rock-salt ZrP by TASK (remark: not checked against measurements) => ballistic conductance per unit area across the (001) plane 0.710 ×10¹⁵ S/m², ballistic conductance per unit area across the (110) plane 0.803 ×10¹⁵ S/m², ballistic conductance per unit area across the (111) plane 0.842 ×10¹⁵ S/m², orientation-averaged ballistic conductance per unit area 0.797 ×10¹⁵ S/m²